{"formula": "In2O8PbPu", "sg": "Cmmm", "xc": "r2SCAN meta-GGA", "nearest neighbours (Pu–O) [Å]": 2.05, "nearest neighbours (Pb–O) [Å]": 2.08, "nearest neighbours (In–O) [Å]": 2.14}
{"formula": "SrNbO3", "sg": "Imma", "xc": "r2SCAN meta-GGA", "nearest neighbours (Nb–O) [Å]": 2.02, "nearest neighbours (Sr–O) [Å]": 2.63}
{"formula": "AgSr2Zn", "sg": "P21/m", "xc": "r2SCAN meta-GGA", "nearest neighbours (Ag–Zn) [Å]": 2.71, "nearest neighbours (Sr–Ag) [Å]": 3.32}
{"formula": "PmLuSe3", "sg": "Cmcm", "xc": "r2SCAN+rVV10", "nearest neighbours (Lu–Se) [Å]": 2.71, "nearest neighbours (Pm–Se) [Å]": 2.89}
{"formula": "Au5Mg", "sg": "C2/m", "xc": "r2SCAN meta-GGA", "nearest neighbours (Au–Au) [Å]": 2.87, "nearest neighbours (Mg–Au) [Å]": 2.88}
{"formula": "Eu3InO6", "sg": "Cmc21", "xc": "r2SCAN meta-GGA", "nearest neighbours (In–O) [Å]": 2.02, "nearest neighbours (Eu–O) [Å]": 2.27}
{"formula": "Li3NpSc2Se6", "sg": "C2/m", "xc": "r2SCAN meta-GGA", "nearest neighbours (Li–Se) [Å]": 2.70, "nearest neighbours (Sc–Se) [Å]": 2.73, "nearest neighbours (Np–Se) [Å]": 2.89}
{"formula": "HfIn2Sc5", "sg": "Pbam", "xc": "r2SCAN meta-GGA", "nearest neighbours (Sc–Hf) [Å]": 3.16, "nearest neighbours (Sc–In) [Å]": 3.16, "nearest neighbours (Sc–Sc) [Å]": 3.18}